interstitial H at the (-111) twin boundary in monoclinic HfO2 (charge +1, one solute atom per 1.32 nm²) was studied in DFT-HSE06 (remark: not checked against measurements; no finite-size charge correction; the two grains differ in potential), where its ground-state-site segregation energy from an interstitial site in bulk HfO2 (negative if energetically favourable) equals -0.87 eV.

Within LAK on r²SCAN geometries, an O atom (neighbours Ga at 1.85 Å (which has 4 O), Ga at 1.89 Å (4 O), Zn at 2.13 Å (2 O), Zn at 2.20 Å (5 O); 3.36 Å from the defect) at an O vacancy holding one H (charge -1; as H on metal; the missing O was bonded to 1 Ga and 3 Zn; nearest metals Zn at 1.6 Å, Zn at 2.2 Å, Zn at 2.2 Å, Ga at 2.3 Å and Zn at 3.3 Å) in amorphous GaZnO_x (Ga/Zn = 1/5) (remark: such values missed their lab check; a learned potential made the glass; it may ionize in a larger cell; metals trap two of the electrons, and in HSE06 such forms are almost never as stable as charge +1; the sign means little, as η is near 1) is found to have a C_Q(¹⁷O) of 4.02 MHz and an EFG tensor asymmetry of 0.92.

Within r²SCAN with HSE06 band edges, interstitial Zn in monoclinic ordered Ga0.125Al0.875N (Cm) (atomically ordered alloy, growth limit most favourable to defect formation, zinc chemical potential of 0 eV measured from the element) (remark: a lower state may be missing; the defect may not keep this charge in a larger cell; not checked against measurements) is found to have a formation energy in the -3 charge state with the Fermi level at the valence band maximum of 24.41 eV.

Within LAK on r²SCAN geometries, a Zn atom (bonded to 3 O at 1.86 to 1.98 Å) in amorphous InZnO_x (In/Zn = 1/3) (defect-free quenched configuration #7) (remark: such values missed their lab check; a learned potential made the glass) is found to have a zinc-67 quadrupolar coupling C_Q of 45.3 MHz.

Within binary-encounter-Bethe (BEB) theory on G0W0 levels//ωB97X-D3(BJ), gaseous La(vinyl)3 (name: trivinyllanthanum) (remark: not checked against measurements) is found to have a maximum total EI cross section of 22.8 Å² and an electron ionization (EI) cross-section peak energy of 67 eV.

the Cu adatom on pseudomorphic 2 ML Ti/Ta(110) was studied in transition-state theory on r²SCAN+rVV10 with PBEsol's prefactor (remark: not checked against measurements; the added element's arrangement is assumed), where its jump rate per path along the easiest diffusion direction at 25 °C equals 1.2e+10 s⁻¹ and its jump rate per path along the easiest diffusion direction at 100 °C equals 3.2e+10 s⁻¹.

zinc blende AlN with C on 4.17% of the anion sites and O on 4.17% of the anion sites (variable-cell relaxation to zero stress, Al48C2N44O2 supercell) was studied in HSE06 on r²SCAN+rVV10 geometries (remark: not checked against measurements), where its valence-band maximum relative to that of the wurtzite phase, aligned at the anions equals -0.06 eV and its CBM relative to wurtzite CBM (aligned at the anions) equals -1.26 eV.

The band of the scissor of CH2 bonded to two C (one mode per cell) at the reacting site after the step Si-H* + Ru(EtCp)(dmpd) → Si-Ru(EtCp)* + Hdmpd (dmpd = 2,4-dimethylpentadienyl) on H-terminated Si(100)-(2×1) (one H per dimer atom) (computational cell 1.2 nm² in area) was studied in DFT-PBEsol (remark: not checked against measurements; the product may have lower forms), where its infrared intensity per cell for polarization perpendicular to the surface equals 2.3 km/mol.

Within HSE06 ΔSCF on r²SCAN geometries, an In atom (with a share of the trapped electrons; neighbours O at 2.23, 2.29, 2.30 and 2.39 Å; nearest metal In at 3.07 Å; 1.78 Å from the defect) at an O vacancy with one H 2.2 Å away (charge -1; as H on metal; the missing O was bonded to 4 In; the metals nearest to the vacant site are In at 1.8 Å, In at 2.0 Å, In at 2.4 Å, In at 2.6 Å and In at 3.7 Å) in amorphous mixed oxide of indium, gallium and zinc in the atomic proportions 3:1:1 (remark: not checked against measurements; a learned potential made the glass; it may ionize in a larger cell; metals trap two of the electrons, and in HSE06 such forms are almost never as stable as charge +1; without the cell's charged background, about 0.2 eV higher per unit of positive charge) is found to have an In 3d core-level binding energy shift relative to the In average in the defect-free film of -0.23 eV.

The Te vacancy in cubic zinc telluride (F-43m) (total magnetization (μB): 1 for q = +1, 0 for q = 0) was studied in DFT-HSE06 (remark: one charge is never the lowest (negative U); such values missed their lab check), where its E(q = 0, R_eq of q = +1) − E(q = 0, R_eq of q = 0) equals 1.30 eV.

An ordered monolayer of the sulfonic acid C12H26O3S (R-SO3H → RSO3* + ½ H2, R = dodecyl) on Ag(111) (clean surface) was studied in rev-vdW-DF2 (remark: not checked against measurements; a small difference, which magnifies errors), where its reaction energy per additional molecule as coverage goes from 3.47 to 3.97 nm⁻² (negative if favourable) equals -1.9 eV and its reaction energy per additional molecule as coverage goes from 3.97 to 4.63 nm⁻² (negative if favourable) equals -1.8 eV.

acetic acid adsorbed on fluorinated α-Al2O3(0001), with 5.1 terminal F and 5.1 bridging F per nm² (non-dissociative adsorption, θ = 0.73 nm⁻²) was studied in RPBE-D3//r²SCAN+rVV10 (remark: not checked against measurements; a bond of the surface opens), where its adsorption energy, defined as E(adsorbate/surface) − E(surface) − E(free adsorbate) equals -1.45 eV.

Within LDA + Kubo-Greenwood on PBEsol geometries, randomly placed interstitial O atoms in CoAl (Pm-3m) (6.1 per 100 lattice sites, begun with parallel moments, atoms at rest, averaged over directions, two spin channels in parallel) (remark: not checked against measurements; spin mixing could raise it; the interstitials may not be on their most stable site; another site could change it twofold or more; not fully relaxed) is found to have a ρ_0 of 164 μΩ cm and a specific residual resistivity of the defects ρ_0/c of 27 μΩ cm per % of sites.

Sr- and Ta-codoped o-ZrO2 (Pca2₁), Sr at 3.12% and Ta at 6.25% of the cation sublattice (zero stress, single Zr29Ta2SrO64 SQS, homogeneous polarization switching via the tetragonal phase) was studied in DFT-r2SCAN (remark: not checked against measurements), where its transition-state energy for polarization switching, relative to the initial polar state equals 40.1 meV per formula unit, its ΔE between final and initial polarization states, E_final − E_initial, with dopants kept on their original sites equals -5.0 meV per formula unit and its ferroelectric polarization P_s along c, half of the total reversal 2P_s equals 51.3 μC/cm².

Er-doped m-HfO2 (P21/c), 6.25 cat% Er, with 1.56% compensating O vacancies (epitaxially strained to the (111) plane of the polar phase at -2% biaxial strain, in its own lowest-energy orientation, single Hf30Er2O63 SQS) was studied in DFT-PBEsol (remark: not checked against measurements; the monoclinic phase is strongly distorted), where its relative energy (polar Pca2_1 film = 0) equals -2.3 meV per formula unit.

The etch step (*Ge)2(*GeH)GeCl + HCl(g) → (*Ge)2GeCl2 + *GeH2 (HCl breaking the Ge-Ge dimer bond) on Ge(100)-(2×1), with one H on each dimer atom (1.28 nm² cell) was studied in r²SCAN+rVV10, where its r(Ge–Cl) (newly formed bond, product) equals 2.20 angstrom and its r(Ge–H) (newly formed bond, product) equals 1.54 angstrom.

Within HSE06 ΔSCF on r²SCAN+rVV10 geometries, a Si atom (bonded to 2 H and 2 Cl, and to O of the surface) of intact adsorbed SiH2Cl2 on OH/H2O-terminated AlN(0001) (3:1, one adsorbate on each top Al atom) (at a coverage of 1.00/nm²) (remark: its lab check passed, but had no case like this; the slab has an unscreened polarization field; the surface is metastable, as it has a lower form; the slab's own field lowers the top's lines by roughly 0.55 eV against the substrate's; at best metastable, as a reacted form is lower; a bond of the surface opens) is found to have a Si 2p3/2 binding energy (referenced to the vacuum level of the adsorbate-free surface, calibrated to one measured line) of 106.43 eV.

Within RPBE//rev-vdW-DF2, CH2CCH* on Hf/N-terminated HfN(100) (remark: the same calculation in rev-vdW-DF2 missed its lab check) is found to have an E_f (vs. CH4(g), H2(g)) of 4.04 eV.

a single zirconium atom on the (100) face of iridium was studied in transition-state theory on r²SCAN+rVV10 (remark: this method missed its lab check on barriers), where its jump rate per path along the easiest diffusion direction at 25 °C equals 1.6e-06 s⁻¹, its jump rate per path along the easiest diffusion direction at 100 °C equals 0.0073 s⁻¹, its jump rate per path along the easiest diffusion direction at 250 °C equals 110 s⁻¹ and its jump rate per path along the easiest diffusion direction at 400 °C equals 22000 s⁻¹.

Within G0W0@ωB97X-D3(BJ)//ωB97X-D3(BJ), gaseous ZnCl2(PH3) (name: dichloro(phosphine)zinc) (remark: not checked against measurements) is found to have a BE of occupied level 8 (levels counted from the highest, degeneracies grouped) of 22.8 eV, a BE of occupied level 9 (levels counted from the highest, degeneracies grouped) of 23.8 eV and a BE of occupied level 10 (levels counted from the highest, degeneracies grouped) of 24.1 eV.

thermal ALD of Ru on Ru(10-11) from Ru(chd)(CO)3, then HCOOH (doses: 10 Pa for 2 s then 100 Pa for 10 s, with 5 s purges, chd: 1,3-cyclohexadiene) was studied in a mean-field microkinetic model on rev-vdW-DF2 (worse than guessing on published processes) (remark: this model missed its lab check; the precursor already loosens a ligand as it lands; the model has no sink for the precursor's carbon, so any that stays limits growth; by-products leave only because the model's crowding weakens their binding; unlimited, CVD-like growth from an endless supply of gas, with solid C favoured), where its net Ru GPC at 200 °C equals 1700 atoms/nm², its net Ru GPC at 300 °C equals 100000 atoms/nm² and its net Ru GPC at 400 °C equals 80000 atoms/nm².

Within DFT-r2SCAN, Zn0.67Mg0.33O with 4.17% cation-site Ga doping compensated by 2.08% cation-site vacancies in the layered-hexagonal (h-BN-type) phase, layers held planar (fully relaxed, single Zn29Mg16Ga2O48 SQS) (remark: not checked against measurements) is found to have a total energy relative to the wurtzite structure of 36.9 meV per formula unit.

interstitial H in amorphous In-Ge oxide (In:Ge = 5:1) (155-atom sample no. 1) was studied in DD-PBE0 + transition-state theory with r²SCAN prefactors (remark: a learned potential made the glass; the activation energy is too high, to judge by measurements on In-Ga-Zn oxides), where its common logarithm of the defect's diffusion coefficient in cm² s⁻¹, charge state +1, 100 °C equals -12.7, its common logarithm of the defect's diffusion coefficient in cm² s⁻¹, charge state +1, 200 °C equals -10.5, its common logarithm of the defect's diffusion coefficient in cm² s⁻¹, charge state +1, 300 °C equals -9.1 and its common logarithm of the defect's diffusion coefficient in cm² s⁻¹, charge state +1, 400 °C equals -8.1.

Within HSE06 ΔSCF on r²SCAN+rVV10 geometries, a Si atom (in H5Si2; bonded to 3 H and Si) of reacted Si2H6 (split into H5Si2 (on O) and H (on Ga)) on bare β-Ga2O3 (010) surface (at a coverage of 0.73/nm²) (remark: its lab check passed, but had no case like this; the surface is metastable, as it has a lower form; other products may be lower) is found to have a Si 2p3/2 binding energy (referenced to the vacuum level of the adsorbate-free surface, calibrated to one measured line) of 106.96 eV.